MgCdZn₂Se₄ (I4̄2m), interstitial Cu (Cuᵢ)
functional: r2SCAN+rVV10
lattice volume expansion due to a single copper interstitial: 16.9 Å³
total magnetic moment of the cell with one extra Cu atom relative to the pristine cell: 0.00 μ_B

Mg₂C₃ (C2/m), interstitial Cu (Cuᵢ)
functional: r²SCAN
lattice volume expansion due to a single copper interstitial: 17.2 Å³
total magnetic moment of the cell with one extra Cu atom relative to the pristine cell: 0.00 μ_B

HfZr₂N₄ (Cmcm), interstitial Cu (Cuᵢ)
functional: r²SCAN
lattice volume expansion due to a single copper interstitial: 7.7 Å³
total magnetic moment of the cell with one extra Cu atom relative to the pristine cell: 0.00 μ_B